First-principles data

r²SCAN predicts that the polar o-phase of ZrO2 (Pca2_1) with Sn substituting 6.25% of the cations and 3.12% of the O sites left vacant without charge compensation (no applied stress, random alloy modelled by one Zr30Sn2O62 SQS, single-domain, axis convention: 1 the longest axis, 3 parallel to P on the fluorite-referenced branch) (remark: not checked against measurements) has an elastic constant C44 of 77 GPa, an elastic constant C55 of 73 GPa and an elastic constant C66 of 100 GPa. r²SCAN+rVV10 gives (cyclopentadienyl)tris(dimethylamido)hafnium adsorbed on a full inhibitor layer of butyl(dimethylamino)dimethylsilane (bound by SiMe2(nBu)(NMe2) + H* → SiC6H15* + C2H7N; 2.5 per nm²) on amorphous HfO2 with 6.7 OH per nm² (1.19 nm² cell) (remark: one patch of a glass that a learned potential made) a closest-contact distance r_min from adsorbate H to inhibitor H of 2.20 Å, an elevation of the precursor's Hf above the highest non-hydrogen atom of the undisturbed layer of 1.1 Å and an adsorbate net charge from Bader analysis of 0.01 e. a collision-limit estimate on PBE0-D3(BJ) gives the gas-phase reaction GeHI3 → GeHI2 + I (remark: not checked against measurements) a log10 k∞ (s⁻¹), upper bound, 200 °C of -9.1, a log10 k∞ (s⁻¹), upper bound, 300 °C of -4.5 and a log10 k∞ (s⁻¹), upper bound, 400 °C of -1.2. B2GP-PLYP-D3(BJ)//ωB97X-D3(BJ) predicts that the process Ga(O2CH)2(g) + e⁻ → Ga(O2CH)(g) + O2CH⁺(g, rearranged) + 2e⁻ (remark: not checked against measurements) has a thermodynamic energy threshold E_thr at 0 K of 9.88 eV. r²SCAN gives an O atom (bonded to 1 In and 2 Ga; 2.97 Å from the defect) at an O vacancy holding two H (charge +2; as one H on metal and a hydroxyl; the missing O was bonded to 2 Ga and 1 Zn; nearest metals Ga at 1.7 Å, Ga at 1.9 Å, In at 4.0 Å, Ga at 4.0 Å and Zn at 4.2 Å) in low-density amorphous InGaZnO4 (5.24 g/cm³) (remark: such values missed their lab check; a learned potential made the glass) a C_Q(¹⁷O) of 4.87 MHz and a η (EFG) of 0.69. optB86b-vdW on r²SCAN geometries predicts that vacancy-assisted Fe migration in cubic Al-Sc compound Al3Sc in Pm-3m (replacing aluminum, paired with a vacancy on the Al sublattice, rich limits from elemental solids or vacancy formation energy falling to zero, secondary compounds ignored) (remark: the same calculation in r2SCAN missed its lab check; diffusion in real samples may be far faster) has an Ea for diffusion, equilibrium cv, Al-rich of 3.04 eV and an Ea for diffusion, equilibrium cv, Sc-rich of 2.40 eV. LC-ωPBE-D3(BJ)/SMD//B3LYP-D4 gives the aqueous cleavage of the Si-Cl bond of SiH3-Cl by acid hydrolysis with H3O⁺ (3 further explicit waters, etchant at 1 mol/L, associative path) (remark: this method missed its lab check; probably too high, as the hydronium must stay beside the bond) a Gibbs free energy of the reactant complex relative to the separated reactants at 25 °C of 33.5 kJ/mol, a ΔG(separated reactants → intermediate adduct) at 25 °C of 54.0 kJ/mol, a ΔG(TS2, Si–Cl cleavage + H transfer) vs. separated reactants at 25 °C of 66.7 kJ/mol and a G_rel of the product complex (25 °C, reference: infinitely separated reactants) of 51.4 kJ/mol. HSE06 gives a Co interstitial in zinc-blende SiC a d_min(Co–Si), q = +2 of 2.10 Å, a d_min(Co–C), q = +1 of 1.81 Å, a d_min(Co–C), q = 0 of 1.92 Å and a d_min(Co–C), q = -1 of 1.99 Å.